Calculated properties

| crystal | symmetry | theory | remark | result |
|---|---|---|---|---|
| Ca2 Mg2 S3 Se1 | Amm2 | DFT-LDA | - | hole effective mass m_h* harmonically averaged over directions 0.781 m_0; largest normal-mode wavenumber at the simulation cell's Brillouin-zone center 350.4 cm-1 |
| Ca1 In2 O6 Sn1 | R3 | r2SCAN meta-GGA | doubtful | hole effective mass m_h* harmonically averaged over directions 3.084 m_0 |
| Au1 Br2 Cs3 | I4/mmm | WC | - | hole effective mass m_h* harmonically averaged over directions 0.975 m_0 |
| Ca1 Cl1 I3 Rb2 | Immm | DFT (PBEsol) | doubtful | hole effective mass m_h* harmonically averaged over directions 1.387 m_0 |
| As2 Ba4 Br1 I1 | R-3m | DFT-LDA | doubtful | hole effective mass m_h* harmonically averaged over directions 0.996 m_0 |
| H2 La2 S1 Se1 Te2 | Pm | N12-SX | doubtful | hole effective mass m_h* harmonically averaged over directions 0.686 m_0 |
| Mg1 Se1 Te4 Zn4 | Imm2 | TPSS | - | hole effective mass m_h* harmonically averaged over directions 0.271 m_0 |
| Cs3 F4 Tl1 | R3m | optB88-vdW | - | hole effective mass m_h* harmonically averaged over directions 0.982 m_0; G_H 10.18 GPa; E_Hill 27.49 GPa; elastic constant C11 44.80 GPa; elastic constant C12 23.94 GPa |
| Ag2 Cl6 In1 K1 | R-3 | MGGAC | doubtful | hole effective mass m_h* harmonically averaged over directions 5.141 m_0 |
| TiAs2O6Br2 | P-3 | HSE06+D3(BJ) | doubtful | hole effective mass m_h* harmonically averaged over directions 2.522 m_0 |
| P1 Sb3 Si1 Sn1 Zn2 | P1 | DFT (PBEsol) | doubtful: the gap is so narrow that the bands may be inverted | hole effective mass m_h* harmonically averaged over directions 0.092 m_0 |
| Ag2 B1 In1 Se4 | I-4 | r2SCAN-L | - | hole effective mass m_h* harmonically averaged over directions 0.726 m_0 |